First-principles data

PET-MAD-S 1.6 (machine-learned potential) predicts that GeTaCSn in P3m1 (pressurized to 2 GPa) has a volume per atom of 19 Å³/atom.